{"compound": "Sn5SbTe4", "space_group": "I4/mmm", "method": "r²SCAN, from the Fermi surface", "mean plasma energy ħω_p [eV]": 3.06}
{"compound": "monoclinic CaLaCoNbO6", "space_group": "Pc", "method": "r²SCAN+U", "r2SCAN+U BTE phonon MFP at 50% thermal conductivity accumulation at 300 K [nm]": 35.2, "relative weight of four-phonon processes in the scattering of heat-conducting phonons at 300 K (r2SCAN+U Boltzmann transport) [%]": 6.1}